optB88-vdW//rev-vdW-DF2 run on CH₃CH(CH₃)OH* → CH₃C(CH₃)OH* + H* on Ru(0001) with 3.1 Me-amd per nm², 1.59 nm² cell, Me-amd: N,N'-dimethylacetamidinate (remark: the same calculation in rev-vdW-DF2 missed its lab check on clean surfaces' barriers; the barrier may be too high, as the path starts above the reactants' lowest state; it binds differently on the clean surface; the clean surface's cell may differ in width) finished: change in transition-state energy from the clean surface, with both energies relative to the gas = 1.22 eV
optB88-vdW//rev-vdW-DF2 run on reaction AlH3(N(CH3)3)* → AlH2(N(CH3)3)* + H* on Rh(111) precovered with 1.9 acac per nm², 1.57 nm² cell, acac: acetylacetonate (remark: the same calculation in rev-vdW-DF2 missed its lab check on clean surfaces' barriers; the clean surface's cell may differ in width) finished: change in transition-state energy from the clean surface, with both energies relative to the gas = 0.26 eV
optB88-vdW//rev-vdW-DF2 run on reaction Ir(EtCp)(cod)* → Ir(EtCp)* + cod* on Ir(111) precovered with 5.6 CO per nm², 1.61 nm² cell, cod: 1,5-cyclooctadiene (remark: the same calculation in rev-vdW-DF2 missed its lab check on clean surfaces' barriers; the barrier may be too high, as the path starts above the reactants' lowest state; DFT didn't follow the whole path; the clean surface's value is doubtful) finished: change in transition-state energy from the clean surface, with both energies relative to the gas = 0.42 eV
optB88-vdW//rev-vdW-DF2 run on the reaction MoCp(CO)2(NO)* → MoCp(CO)2* + NO* on Mo(321) precovered with 10.8 NH per nm², 1.67 nm² cell (remark: the same calculation in rev-vdW-DF2 missed its lab check on clean surfaces' barriers; the barrier may be far too high, as the path may not begin at the reactant's lowest pose; only an estimate, as no saddle converged; it binds differently on the clean surface; the clean surface's value is doubtful) finished: change in transition-state energy from the clean surface, with both energies relative to the gas = 4.88 eV
r2SCAN+rVV10//rev-vdW-DF2 run on reaction Ni(CH2CHCH2)(Cp)* → Ni(CH2CHCH)(Cp)* + H* on Ni/Si-terminated NiSi(111) precovered with 4.3 I per nm², A = 1.16 nm² (remark: the same calculation in rev-vdW-DF2 missed its lab check on clean surfaces' barriers; the layer rearranges into a higher form than its reference, and a lower one may exist; the clean surface was searched harder than the layer; it binds differently on the clean surface) finished: change in transition-state energy from the clean surface, with both energies relative to the gas = 1.02 eV
r2SCAN+rVV10//rev-vdW-DF2 run on Si₃H₈* → SiH₃SiH₂SiH₂* + H* on Co/Si-terminated CoSi(100) with 1.9 EtCp/nm² preadsorbed, A = 1.56 nm² (remark: the same calculation in rev-vdW-DF2 missed its lab check on clean surfaces' barriers; the barrier may be too low, as DFT didn't follow the whole path; the slab's lower magnetic state isn't used; the clean surface's cell may differ in width; the clean surface's value is doubtful) finished: change in transition-state energy from the clean surface, with both energies relative to the gas = 0.82 eV
RPBE//rev-vdW-DF2 run on reaction Mo((CH3)3CN)2(N(CH3)2)2* → Mo((CH3)3CN)(N(CH3)2)2* + (CH3)3CN* on Si-terminated tetragonal MoSi2(112) precovered with 4.8 H per nm², A = 1.65 nm² (remark: the clean surface was searched harder than the layer; the clean surface's value is doubtful) finished: change in transition-state energy from the clean surface, with both energies relative to the gas = 0.48 eV
optB88-vdW//rev-vdW-DF2 run on dissociation of SiH₃CH₃* into CH₃* and SiH₃* on the Si-terminated TaSi₂(101̄2) slab precovered by CH₃O at 7.9 per nm², A = 1.53 nm² (remark: the same calculation in rev-vdW-DF2 missed its lab check on clean surfaces' barriers; the layer has a lower arrangement that the search missed; the barrier may be too high, as the path starts above the reactants' lowest state; the surface itself rearranges; counts from the reactant's rearranged layer; the top may be too high, as its layer is in a higher form than the reactant's; the search may have missed a lower arrangement of the layer; may include a further rebuilding of the surface; the clean surface's value is doubtful; it binds differently on the clean surface) finished: change in transition-state energy from the clean surface, with both energies relative to the gas = 2.88 eV
RPBE//rev-vdW-DF2 run on reaction Al(N(CH3)2)3* → Al(N(CH3)2)2* + N(CH3)2* on Al/Ni-terminated NiAl(110) precovered with 2.4 dmap per nm², 1.64 nm² cell, dmap: 1-dimethylamino-2-propoxide (remark: the layer has a lower arrangement that the search missed; the surface itself rearranges; the layer rearranges into a higher form than its reference, and a lower one may exist) finished: change in transition-state energy from the clean surface, with both energies relative to the gas = 2.30 eV
optB88-vdW//rev-vdW-DF2 run on decomposition of SiH₂I₂* to SiH₂I* + I* over silicon-terminated Mo₃Si(110) with preadsorbed fluorine (14.8 atoms/nm²), A = 1.35 nm² (remark: the same calculation in rev-vdW-DF2 missed its lab check on clean surfaces' barriers; the layer has a lower arrangement that the search missed; the surface itself rearranges; counts from the reactant's rearranged layer; the top may be too high, as its layer is in a higher form than the reactant's; may include a further rebuilding of the surface; only an estimate, as no saddle converged; it binds differently on the clean surface) finished: change in transition-state energy from the clean surface, with both energies relative to the gas = 3.60 eV
RPBE//rev-vdW-DF2 run on surface step SiH₃CH₃* → CH₃* + SiH₃* on Si-terminated C54-TiSi₂(111) with a preadsorbed Cl coverage of 10.3 nm⁻², A = 1.36 nm² (remark: the layer has a lower arrangement that the search missed; the barrier may be too high, as the path starts above the reactants' lowest state; the surface itself rearranges; counts from the reactant's rearranged layer; the top may be too high, as its layer is in a higher form than the reactant's; may include a further rebuilding of the surface; it binds differently on the clean surface) finished: change in transition-state energy from the clean surface, with both energies relative to the gas = 3.17 eV